1. S diffusion along the symmetric tilt grain boundary of hcp Ru with boundary plane (10-12) and tilt axis [1-210]: PBEsol (remark: the same calculation in r2SCAN missed its lab check) activation energy including any defect formation (along [1-210]) 1.87 eV, activation energy including any defect formation (along [10-1-1]) 3.53 eV, activation energy in the easiest direction minus the bulk's -1.36 eV, activation energy in the easiest direction minus the bulk's, plus the segregation energy -2.88 eV